| crystal | symmetry | theory | remark | E_mix (ref. KHfCl3 and KHfBr3, both P63/mmc) [meV atom⁻¹] |
|---|---|---|---|---|
| K2Hf2Br5Cl | Amm2 | MACE-MPA-0 (machine-learned potential) | doubtful: the cell and its end members may not have kept one structure | -5.875 |